Computed values

| Crystal | Symmetry | Functional | Remark | E_form [eV per atom] |
|---|---|---|---|---|
| Ag2SnSbSe4 | P2/m | PET-OMat-S (machine-learned potential) | - | -0.23 |
| Li5NI2 | No. 71 | GGA-PBEsol | - | -0.93 |
| Li4H16PN3C4O12 | P1 | rVV10 | doubtful: it relaxed to a cell whose proportions differ from the given one's by over 8% | -0.77 |
| C5H13Cl3N2Zn | P21 | r2SCAN+D3(BJ) | - | -0.45 |